Calculated properties

Ta-Mo compound Ta5Mo3 (Im-3m) / DFT-r2SCAN / volume: 16.9 Å³/atom
cesium thallium oxide CsTlO (C2/m) / DFT-r2SCAN / volume: 28.6 Å³/atom